First-principles data

crystal & symmetry & case & method & remark & result \\
\hline
Pd$_7$MgAs$_2$Te$_2$ & I4/mmm, no. 139 & - & optB88-vdW & - & density of states within about 0.4 eV of the Fermi level 0.412 states/eV per atom \\
BaTiRhP2 & I-4m2 & neutral Ti-on-Rh antisite, 25-atom cell & vdW-DF-C09 & doubtful: the average over energy may be far from the value at the Fermi level itself, and can even change the other way & density of states within about 0.4 eV of the Fermi level 0.492 states/eV per atom \\
PtBaSi$_3$ & I4mm, no. 107 & neutral platinum-site vacancy (V$_{Pt}$), 25-atom cell & HSE & - & density of states within about 0.4 eV of the Fermi level 0.262 states/eV per atom \\
BiIn$_3$Te$_4$ & I4/mmm, no. 139 & - & GGA-PBEsol & - & density of states within about 0.4 eV of the Fermi level 0.472 states/eV per atom \\
CuZr$_2$P & Amm2, no. 38 & silver dopant on a copper site (Ag$_{Cu}$), 1 in 7 & GGA-PBEsol & doubtful: it relaxed to a cell whose proportions differ from the given one's by over 8% & density of states within about 0.4 eV of the Fermi level 0.637 states/eV per atom \\
Sn$_3$Zn$_6$Ba$_2$ & P31m, no. 157 & - & r²SCAN & - & density of states within about 0.4 eV of the Fermi level 0.243 states/eV per atom \\
W$_5$Ta & C2/m, no. 12 & - & GGA-PBEsol & - & density of states within about 0.4 eV of the Fermi level 0.403 states/eV per atom \\
Zn$_2$HfMg & Fm$\bar{3}$m, no. 225 & cadmium dopant on a magnesium site (Cd$_{Mg}$), 1 in 8 & r²SCAN & - & density of states within about 0.4 eV of the Fermi level 0.305 states/eV per atom \\
Pd2AgSn & P4/mmm & - & HISS & - & density of states within about 0.4 eV of the Fermi level 0.380 states/eV per atom \\
GaZnAu$_6$ & C2/m, no. 12 & neutral zinc-site vacancy (V$_{Zn}$), 32-atom cell & HSE & doubtful & density of states within about 0.4 eV of the Fermi level 0.217 states/eV per atom \\
Al$_5$RhZr & P4/mmm, no. 123 & zinc dopant on an aluminum site (Zn$_{Al}$) (12-fold site), 5% Zn & r²SCAN & - & density of states within about 0.4 eV of the Fermi level 0.258 states/eV per atom \\
W$_3$TiO$_8$ & P2, no. 3 & - & r²SCAN & - & density of states within about 0.4 eV of the Fermi level 0.416 states/eV per atom; energy of mixing from WO2 and TiO2 in the Pbcn structure 81.77 meV/atom \\